Simulation summary

Zr2Al4C5 (space group R-3m), (0001) surface plane by r2SCAN => work function 4.26 eV
Sc5Pd2Ga5 (space group Immm), (1 0 3) surface plane by r2SCAN => work function 3.79 eV
Nd5Ni2Sb (space group I4/mcm), (1 0 0) surface plane, no spin by r2SCAN => work function 2.88 eV
Ti11RhB24 (space group R-3m), (10-11) surface plane by r2SCAN => work function 4.64 eV
Mg3Au2Zn (space group Cmmm), (1 1 1) surface plane by r2SCAN => work function 3.91 eV
NbPt8 (space group I4/mmm), (1 1 0) surface plane by r2SCAN => work function 5.36 eV
TaMo4Si3 (space group I4/mcm), (1 0 0) surface plane by r2SCAN => work function 3.98 eV
SrInBi (space group Pnma), (102) surface by r2SCAN+rVV10 => work function 3.60 eV
Mg4In2N (space group I41/amd), (100) surface by r2SCAN => work function 3.78 eV
Sc3Zr4N8 (space group P-1), (1 -1 1) surface plane by r2SCAN => work function 2.71 eV
CeRuRh (space group Imma), (0 1 3) surface plane by r2SCAN => work function 3.23 eV
Lu2Pd2Sn (space group P4/mbm), (2 1 0) surface plane by r2SCAN => work function 4.16 eV
YCo2B2 (space group I4/mmm), (1 0 3) surface plane, no spin by r2SCAN => work function 3.91 eV
Na2Mg5InSn2 (space group I4/mmm), (0 0 1) surface plane by r2SCAN => work function 2.73 eV
BiIn3Te2 (space group I4/mmm), (1 1 2) surface plane by r2SCAN+rVV10 => work function 4.36 eV
Sc5Sn (space group Cmcm), (001) surface by r2SCAN => work function 3.69 eV